Simulation summary

* Cu2NiPd9 [P4/mmm, No. 123]: PET-OMat-S (machine-learned potential) lowest optical phonon at the zone centre (negative if imaginary) 69.71 cm⁻¹
* AlPbSb [P-3m1]: MACE-MPA-0 (machine-learned potential) (remark: doubtful: it relaxed to a cell whose proportions differ from the given one's by over 8%) elastic constant C44 5.59 GPa, Poisson's ratio (Hill average) 0.404, longitudinal speed of sound in a polycrystal 3.034 km/s, transverse speed of sound in a polycrystal 1.218 km/s, elastic Debye temperature 126.3 K
* Al4SnRhSc [P4/mmm, No. 123]: PBEsol energy of formation -0.59 eV per atom
* Mo13Nb2Ta [P4/mmm, No. 123]: HSE06 volume 15.8 Å³ per atom
* Ga4InAlAg2La2 [Pmm2, No. 25]: HISS+SOC density of states within about 0.2 eV of the Fermi level 0.182 states/eV per atom
* CdOsBr6 [R-3]: PBEsol (remark: doubtful: the cells may be in different spin or electronic states, so their differences needn't come from the stated change) density of states within about 0.2 eV of the Fermi level 0.821 states/eV per atom
* LiSc2OsO6 [P21/c], +1% biaxial strain in the (001) plane: r2SCAN longest distance from Li to its first shell of neighbours 2.074 Å, strain normal to the (001) plane -1.593 %
* famatinite-type In3GaAs4 [I-42m], -3% uniaxial strain along [001]: BEEF-vdW volume 28.3 Å³ per atom
* Mg6Te5Se [C2/m], -1.2% uniaxial strain along [010]: LAK volume 25.9 Å³ per atom
* FeMo3V4 [P4/mmm, No. 123]: PBEsol+SOC net moment 0.07 μB per atom
* HgPd5 [P4/mmm, No. 123]: vdW-DF3-opt1 (remark: doubtful) density of states within about 0.2 eV of the Fermi level 1.292 states/eV per atom
* radium oxide [P63mc, No. 186]: HSEsol volume 27.4 Å³ per atom
* strontium metatantalate [P4/mmm, No. 123]: TPSS (remark: doubtful) mean electron mass 0.41 electron masses
* ZnHg2CdS4 [P1, No. 1]: HSE06 density 6.048 g/cm³, mean distance to the nearest neighbour 2.454 Å, lattice constant a 7.073 Å, lattice constant b 7.091 Å, lattice constant c 8.203 Å
* RuMo [R-3m, No. 166], lattice fixed to that of MoAg: PBEsol density of states within about 0.2 eV of the Fermi level 1.185 states/eV per atom, mean Fermi velocity 4.652 10⁵ m/s
* Nb2SSeTe2 [P3m1, No. 156], ordered P3m1 structure with 20% unlike-atom pairs: r2SCAN+rVV10 energy of formation -0.82 eV per atom